Computed values

Calculations on a Mo_Cr center (site 2 of 4) in Ta3Cr8Ga [#156] (1 in every 24 substituted) with HSE06 yield a N(E) within ~0.4 eV of EF of 0.457 states/eV per atom.

With PBEsol, we obtain for CaLa2RhS4O2 [P-1] a N(E) within ~0.4 eV of EF of 0.370 states/eV per atom and a frequency of the highest optical mode at Γ in the computed cell of 490.9 cm^-1.

Calculations on Nb3Ru4Al [#123] with BEEF-vdW yield a N(E) within ~0.2 eV of EF of 0.749 states/eV per atom.

Calculations on Ca2PN3(001) [#64] (16.8 Å thick) with AM05 yield an ionisation energy of 3.74 eV.